First-principles data

1. W$_2$Si [#162], under biaxial strain of -2% in the (0001) plane: DFT (r2SCAN) 589 nm reflectivity 49.68 %, real part of the complex refractive index at 589 nm 4.476, imaginary part of the refractive index at 589 nm 2.365, real part of the complex refractive index at 193 nm 1.620, imaginary part of the refractive index at 193 nm 2.614
2. Ti$_3$Nb$_2$ZrGe$_2$Si [#38]: DFT (r2SCAN) 589 nm reflectivity 60.97 %, real part of the complex refractive index at 589 nm 2.944, real part of the complex refractive index at 193 nm 1.948, imaginary part of the refractive index at 193 nm 2.225
3. Ga$_5$NiMn$_4$ [#123], same cell size and shape as Mn$_4$NiAl$_5$: DFT (PBEsol) 589 nm reflectivity 49.24 %, real part of the complex refractive index at 589 nm 2.874, imaginary part of the refractive index at 589 nm 2.764, real part of the complex refractive index at 193 nm 1.962, imaginary part of the refractive index at 193 nm 3.095
4. stannite-type SnHgCu$_2$Se$_4$, under biaxial strain of +1.2% in the (001) plane: DFT (r2SCAN) 589 nm reflectivity 28.12 %, real part of the complex refractive index at 589 nm 2.722, imaginary part of the refractive index at 589 nm 1.137, real part of the complex refractive index at 193 nm 2.081, imaginary part of the refractive index at 193 nm 1.691